DFT results

Compound  System  Method  Remark  Result
Al₂O₃ film on the Al₀.₂₅Ga₀.₇₅N(0001) substrate  Al atom (bonded to 3 N at 1.81 to 1.82 Å; 2.4 Å from the defect's centre; 5.9 Å into the Al0.25Ga0.75N from the interface at the Ga face (0001) of Al0.25Ga0.75N) at an N vacancy (charge +3; 6.1 Å into the Al0.25Ga0.75N from the interface at the N face (000-1) of Al0.25Ga0.75N) in a stack  PBEsol ΔSCF on HSE06 geometries  atoms' shifts narrowly missed their lab check; one small model of the interface; the glass has partly ordered; the frozen core made Al's shifts 12% off in test molecules  core-level Al 2p binding-energy shift (relative to the mean line inside the Al0.25Ga0.75N without the defect) 1.68 eV; initial-state part of the Al 2p shift (relative to the mean line inside the Al0.25Ga0.75N without the defect) 1.76 eV; final-state (screening) part of the Al 2p shift (relative to the mean line inside the Al0.25Ga0.75N without the defect) -0.08 eV
zinc-blende aluminium phosphide  O_P, charge +1, O relaxed off the site, no free-carrier scattering, 1e20 defects/cm³  PBEsol (partly with r2SCAN force constants) + T-matrix and Boltzmann transport  the same calculation in r2SCAN missed its lab check on dopants that give free carriers  mean phonon-defect scattering rate from the mass change alone (1 THz) 0.013 ns⁻¹; mean phonon-defect scattering rate from the mass change alone (1.5 THz) 0.068 ns⁻¹; mean phonon-defect scattering rate from the mass change alone (2 THz) 0.24 ns⁻¹; mean phonon-defect scattering rate from the mass change alone (3 THz) 2.1 ns⁻¹; mean phonon-defect scattering rate from the mass change alone (4 THz) 9.3 ns⁻¹; mean phonon-defect scattering rate from the mass change alone (6 THz) 20 ns⁻¹